DFT results

## Pt2Pd2GeSi3 (Pm, no. 6), -1.5% biaxial strain in the (001) plane
PET-OMAD-S (machine-learned potential) results
energy relative to the unstrained structure: 4.511 meV per atom
mean in-plane stress (negative in compression): -3.275 GPa

## Sb2Te3 (R-3m, no. 166), -1% biaxial strain in the (0001) plane
r2SCAN+D3(BJ) results
energy relative to the unstrained structure: 1.626 meV per atom
mean in-plane stress (negative in compression): -0.790 GPa

## BaSrTi2O6 (P4/mmm), +1.5% shear strain between [110] and [001]
r²SCAN results
energy relative to the unstrained structure: 0.865 meV per atom
shear stress τ: 1.663 GPa

## h-BN (P63/mmc), +1.6% uniaxial strain along [11-20], other dimensions held
LDA results
energy relative to the unstrained structure: 6.272 meV per atom
σ (uniaxial, tension positive): 14.53 GPa